DFT results

Within r2SCAN, Ba3MgTiWO9 in P63mc (remark: signs depend on the cell's orientation) is found to have an ions' part of the Pockels coefficient (r33) of 1.24 pm/V, an ions' part of the Pockels coefficient (r13) of 0.41 pm/V and an ions' part of the Pockels coefficient (r51) of -0.03 pm/V.

CaLaAsS in R3m was studied in r²SCAN and r²SCAN+rVV10 (remark: signs depend on the cell's orientation), where its ions' part of the Pockels coefficient (r33) equals -2.05 pm/V, its ions' part of the Pockels coefficient (r13) equals -2.75 pm/V, its ions' part of the Pockels coefficient (r22) equals 0.47 pm/V and its ions' part of the Pockels coefficient (r51) equals -0.92 pm/V.

zinc aluminum telluride (ZnAl2Te4) in P-42m was studied in r²SCAN and r²SCAN+rVV10 (remark: signs depend on the cell's orientation), where its ions' part of the Pockels coefficient (r63) equals -0.43 pm/V and its ions' part of the Pockels coefficient (r41) equals -0.03 pm/V.

Within r²SCAN and r²SCAN+rVV10, ordered AgGaTe1.5Se0.5 in C2 (remark: signs depend on the cell's orientation) is found to have an ions' part of the Pockels coefficient (r32) of -0.50 pm/V, an ions' part of the Pockels coefficient (r43) of -0.36 pm/V, an ions' part of the Pockels coefficient (r12) of 0.54 pm/V, an ions' part of the Pockels coefficient (r63) of -0.60 pm/V, an ions' part of the Pockels coefficient (r61) of 0.10 pm/V and an ions' part of the Pockels coefficient (r52) of -0.34 pm/V.

ordered MgTe0.5Se0.5 in I-42d was studied in r²SCAN and r²SCAN+rVV10 (remark: signs depend on the cell's orientation), where its ions' part of the Pockels coefficient (r63) equals -0.55 pm/V and its ions' part of the Pockels coefficient (r41) equals -0.55 pm/V.

wurtzite copper(I) iodide in P63mc was studied in r²SCAN and r²SCAN+rVV10 (remark: signs depend on the cell's orientation), where its ions' part of the Pockels coefficient (r33) equals -1.40 pm/V, its ions' part of the Pockels coefficient (r13) equals 0.83 pm/V and its ions' part of the Pockels coefficient (r51) equals 0.76 pm/V.

Within r2SCAN, SrLa3MgAlO8 in Amm2 (remark: signs depend on the cell's orientation) is found to have an ions' part of the Pockels coefficient (r42) of 3.32 pm/V, an ions' part of the Pockels coefficient (r33) of -2.40 pm/V, an ions' part of the Pockels coefficient (r23) of 2.29 pm/V, an ions' part of the Pockels coefficient (r13) of 1.51 pm/V and an ions' part of the Pockels coefficient (r51) of -0.09 pm/V.

Within r2SCAN, ZnAlON in Pca21 (remark: signs depend on the cell's orientation) is found to have an ions' part of the Pockels coefficient (r33) of -1.83 pm/V, an ions' part of the Pockels coefficient (r51) of 1.45 pm/V, an ions' part of the Pockels coefficient (r13) of 0.77 pm/V, an ions' part of the Pockels coefficient (r23) of -1.09 pm/V and an ions' part of the Pockels coefficient (r42) of 0.29 pm/V.

Within r2SCAN, ordered Cd0.25Zn0.75S in P-43m (remark: signs depend on the cell's orientation) is found to have an ions' part of the Pockels coefficient (r41) of -0.68 pm/V.

Within r2SCAN, SrPdTeO6 in P312 (remark: signs depend on the cell's orientation) is found to have an ions' part of the Pockels coefficient (r22) of 0.50 pm/V and an ions' part of the Pockels coefficient (r41) of -0.09 pm/V.

Within r²SCAN and r²SCAN+rVV10, CuAuAl2Te4 in I-4 (remark: signs depend on the cell's orientation) is found to have an ions' part of the Pockels coefficient (r41) of 0.79 pm/V, an ions' part of the Pockels coefficient (r63) of 0.48 pm/V, an ions' part of the Pockels coefficient (r13) of -0.10 pm/V and an ions' part of the Pockels coefficient (r51) of -0.14 pm/V.

BaCaAuBi in F-43m was studied in r²SCAN and r²SCAN+rVV10 (remark: signs depend on the cell's orientation), where its ions' part of the Pockels coefficient (r41) equals 1.00 pm/V.